DFT results

formula, case, theory, remark, result
a-In-Ga-O (cation ratio In:Ga = 3:1), "O atom (bonded to 3 In and 1 Ga at 1.91 to 2.36 Å), quenched sample no. 1, free of defects", LAK on r2SCAN geometries, such values missed their lab check; a learned potential made the glass, C_Q (e²qQ/h) of ¹⁷O 3.36 MHz
amorphous InGaZnO₄ (a-InGaZnO₄), "O atom (bonded to 1 In, 1 Ga and 2 Zn at 1.84 to 2.51 Å), quenched sample no. 8, free of defects", r²SCAN, such values missed their lab check; a learned potential made the glass, C_Q (e²qQ/h) of ¹⁷O 2.62 MHz; asymmetry parameter η of the electric field gradient tensor 0.69
amorphous oxide with a metal composition of In:Ga:Zn = 1:2:1, "O atom (bonded to 1 In, 1 Ga and 1 Zn; 2.49 Å from the defect) at an O vacancy (charge +2; the missing O was bonded to 1 In and 2 Ga; nearest metals Ga at 2.1 Å, In at 2.4 Å, Ga at 2.5 Å, Ga at 3.2 Å and Ga at 3.4 Å)", r²SCAN, such values missed their lab check; a learned potential made the glass, C_Q (e²qQ/h) of ¹⁷O 4.46 MHz; asymmetry parameter η of the electric field gradient tensor 0.43
amorphous oxide with a metal composition of In:Ga:Zn = 4:2:3, "O atom (bonded to 3 In and 1 Zn at 1.92 to 2.24 Å), quenched sample no. 3, free of defects", r²SCAN, such values missed their lab check; a learned potential made the glass, C_Q (e²qQ/h) of ¹⁷O 2.74 MHz; asymmetry parameter η of the electric field gradient tensor 0.62
amorphous oxide with a metal composition of In:Ga:Zn = 2:2:1, "O atom (bonded to 3 Ga at 1.82 to 2.16 Å), quenched sample no. 7, free of defects", r2SCAN with semicore states, such values missed their lab check; a learned potential made the glass, C_Q (e²qQ/h) of ¹⁷O 4.78 MHz
amorphous In-Ga oxide (In:Ga = 1:1), "O atom (bonded to 1 In and 2 Ga; 3.11 Å from the defect) at an O vacancy (charge 0; the missing O was bonded to 3 In and 1 Ga; nearest metals Ga at 1.8 Å, In at 1.8 Å, In at 2.2 Å, In at 2.5 Å and Ga at 3.3 Å)", LAK on r2SCAN geometries, such values missed their lab check; a learned potential made the glass, C_Q (e²qQ/h) of ¹⁷O 2.23 MHz
amorphous oxide with a metal composition of In:Ga:Zn = 3:1:1, "O atom (bonded to 1 In, 1 Ga and 1 Zn; 2.17 Å from the defect) at interstitial H (charge +1; as a hydroxyl; nearest metals In at 2.6 Å, Zn at 2.7 Å, In at 2.7 Å, Ga at 2.7 Å and In at 2.8 Å)", r²SCAN, such values missed their lab check; a learned potential made the glass, C_Q (e²qQ/h) of ¹⁷O 3.34 MHz; asymmetry parameter η of the electric field gradient tensor 0.69
amorphous Ga₂O₃ (a-Ga₂O₃), "O atom (bonded to 4 Ga; to 3 Ga without the defect; 3.78 Å from the defect) at interstitial H (charge -1; as a hydroxyl; nearest metals Ga at 2.2 Å, Ga at 2.7 Å, Ga at 3.0 Å, Ga at 3.2 Å and Ga at 3.3 Å)", LAK on r2SCAN geometries, "such values missed their lab check; a learned potential made the glass; metals trap two of the electrons, and in HSE06 such forms are almost never as stable as charge +1; includes a lasting rearrangement of the glass", C_Q (e²qQ/h) of ¹⁷O 3.81 MHz